Computed values

| compound | space group | system | functional | remark | result |
|---|---|---|---|---|---|
| Y4SiAs2Se | I-4m2 | S substituting for As (site 2 of 2), 1 in 8 | PET-MAD-S 1.6 (machine-learned potential) | - | ΔE<sub>sub</sub> -1.30 eV |
| CaMg<sub>8</sub>Y<sub>3</sub> | P3m1, #156 | neutral Y vacancy (next to 12 Mg and 4 Y), supercell of 36 atoms | OFR2 | - | electronic DOS in a window of about ±0.4 eV centered on the Fermi energy 0.908 states/eV per atom |
| RbBi<sub>2</sub>Br<sub>7</sub>(1 1 0) | P-1, #2 | d<sub>slab</sub> = 12.7 Å | vdW-DF3-opt1 | - | conduction band minimum below the vacuum level 3.55 eV |
| InSnSb | R3m | (11-20) surface, 8.5 Å film | PBEsol | - | WF 4.32 eV |
| Mg<sub>4</sub>PtSi<sub>2</sub>(11-20) | R-3m, #166 | d<sub>slab</sub> = 8.8 Å | HISS | - | electronic DOS in a window of about ±0.2 eV centered on the Fermi energy 0.362 states/eV per atom |
| NbSn<sub>2</sub>S<sub>6</sub> | P-31m, #162 | - | mBEEF | doubtful: it includes the strain energy of another functional's geometry | ΔE<sub>f</sub> -0.57 eV atom⁻¹ |
| KNa<sub>2</sub>VO<sub>4</sub>(1 0 0) | I-42m, #121 | d<sub>slab</sub> = 11.5 Å | HSE06 | - | avg. NN distance r<sub>NN</sub> 1.969 Å; height difference between the highest and lowest nuclei in the film 10.27 Å; minimum nearest-neighbour distance 1.675 Å |
| CoPdSb<sub>2</sub> | P-3m1, #164 | - | HISS | - | calculated E<sub>gap</sub> 0.00 eV |
| gamma-copper molybdate | - | F on the O site (site 6 of 12), sublattice concentration 1/24 | r2SCAN+rVV10 | doubtful: it includes the strain energy of another functional's geometry | ΔE<sub>sub</sub> -1.00 eV |
| BaRhB(1 0 1) | P4/nmm, #129 | d<sub>slab</sub> = 10.8 Å | PBEsol | - | surface formation energy 0.99 J/m² |
| TiFe<sub>2</sub>Co<sub>5</sub> | I4/mmm, #139 | - | PBEsol | - | net magnetic moment μ 1.38 μB per atom |
| Pb<sub>2</sub>Sn<sub>4</sub>S<sub>3</sub>Se<sub>3</sub> | P3m1, #156 | neutral S-on-Sn antisite defect (site 4 of 4), pure-element reservoirs, 36-atom supercell | HSE06 | doubtful: it includes the strain energy of another functional's geometry | formation energy E<sub>f</sub> 1.39 eV |
| IrAl<sub>3</sub> | P6<sub>3</sub>/mmc, #194 | Cd on the Ir site, 12.5% Cd doping | HSE06 | - | electronic DOS in a window of about ±0.4 eV centered on the Fermi energy 0.236 states/eV per atom |
| PoSe3 | Im-3m | - | PET-MAD-S 1.6 (machine-learned potential) | - | isotropic aggregate V<sub>S</sub> 1.453 km/s; Debye temperature Θ<sub>D</sub> from the average sound velocity 165.2 K |
| CaIr<sub>2</sub>Zn<sub>4</sub> | I4/mmm, #139 | - | r2SCAN | - | electronic DOS in a window of about ±0.2 eV centered on the Fermi energy 0.487 states/eV per atom |
| YCuSi | P6<sub>3</sub>/mmc, #194 | neutral Y self-interstitial, pure-element reservoirs, 24-atom supercell | LDA | doubtful: it includes the strain energy of another functional's geometry | formation energy E<sub>f</sub> 2.08 eV |
| TlGaSe2 | I4/mcm | (100) surface, 8.0 Å film | GW (G0W0@PBE) | - | calculated smallest valence-to-conduction band gap at the same k-point 2.116 eV |
| ScTi<sub>5</sub>Co<sub>6</sub> | C2/m, #12 | Zr on the Ti site (site 2 of 3), sublattice concentration 1/10 | r2SCAN | doubtful: two programs disagree under PBEsol | net spin magnetization integrated over the cell 9.283 μB |
| PdAuIn2 | - | (110) film, about 12 Å thick, with Sb for the outermost In | r2SCAN | - | WF 4.26 eV |
| rock-salt SrS | Fm-3m | neutral H interstitial, 32-atom cell, S-rich | MS0 | doubtful: it includes the strain energy of another functional's geometry | formation energy E<sub>f</sub> 2.06 eV |
| UCoAl | P-62m, #189 | Ga on the Al site, sublattice concentration 1/9 | LDA | - | electronic DOS in a window of about ±0.4 eV centered on the Fermi energy 1.692 states/eV per atom; spin polarisation in the vicinity of the Fermi level 28.34 %; net spin magnetization integrated over the cell 7.512 μB; largest single-site spin moment (m<sub>max</sub>) 0.824 μB |
| Ba<sub>4</sub>Ti<sub>3</sub>O<sub>10</sub> | Fmm2, #42 | Zr on the Ti site (site 1 of 2), sublattice concentration 1/6 | HSE06 | - | calculated largest E<sub>g</sub> near the Fermi energy 4.015 eV; calculated E<sub>LUMO</sub> − E<sub>HOMO</sub> 4.015 eV |
| Fe<sub>8</sub>Co | I4/mmm, #139 | neutral Co-on-Fe antisite defect (next to 2 Co and 6 Fe), Fe-rich limit, 27-atom supercell | r2SCAN | - | formation energy E<sub>f</sub> 0.23 eV |
| WIr<sub>5</sub>Al<sub>4</sub> | P4/mmm, #123 | - | HSE06 | - | calculated E<sub>gap</sub> 0.00 eV |
| TiNbCo<sub>2</sub>Si<sub>2</sub> | Cm, #8 | - | PBEsol | - | atomic volume 14.5 A^3/atom |
| TiW2NbSe8 | P-6m2 | - | GFN1-xTB (tight binding) | - | electronic DOS in a window of about ±0.4 eV centered on the Fermi energy 0.595 states/eV per atom |
| Cs2HfBrI5 | I4mm | Te substituting for Br, 1 in 4 | r2SCAN+rVV10 | - | net spin magnetization integrated over the cell 1 μB; largest single-site spin moment (m<sub>max</sub>) 0.463 μB |
| Mg2CdS2Se | Cmc21 | (100) surface, 6.2 Å film | HSE06 | - | surface formation energy 0.57 J/m² |
| Sn3Se3S | - | neutral Sn vacancy (next to 1 S and 3 Se) in a sheet, 28-atom cell | HSE06 | doubtful | conduction band minimum below the vacuum level 4.42 eV |
| Ta<sub>13</sub>W<sub>3</sub> | Amm2, #38 | neutral Ta vacancy (site 2 of 7), Ta-rich limit, 32-atom supercell | HSE06 | doubtful: it includes the strain energy of another functional's geometry | formation energy E<sub>f</sub> 3.37 eV |
| SrZn<sub>3</sub>Sb<sub>3</sub> | R-3, #148 | - | optB88-vdW | doubtful | electronic DOS in a window of about ±0.4 eV centered on the Fermi energy 0.387 states/eV per atom |
| Mg<sub>4</sub>IrRh<sub>3</sub>(10-10) | R-3m, #166 | d<sub>slab</sub> = 3.8 Å | r2SCAN | - | calculated E<sub>gap</sub> 0.00 eV |